Computed values

formula; symmetry; theory; highest polar longitudinal frequency [cm-1]
La2CuSe4O12; P21/c; r2SCAN and HSE06; 849
barium cobalt vanadate; I41/acd; r2SCAN+U and HSE06; 904
Ag2PdS2O8; P-1; r2SCAN; 1237
lithium manganese borate; P-6; r2SCAN+U and HSE06; 1379
Ga2Mg2BaN4; Cm; r2SCAN; 696
CrO5Se; P-1; r2SCAN and PBEsol+U; 937
In5CuSe4S4; P-42m; r2SCAN and r2SCAN+rVV10; 349
PdBiSbO6; P312; r2SCAN; 649
Al2YN3; Cmc21; r2SCAN; 843
Lu6UO12; R-3; r2SCAN; 667
CaBa3Sb2O9; P-3m1; r2SCAN; 762
SrGaO4B; Pccn; r2SCAN; 1372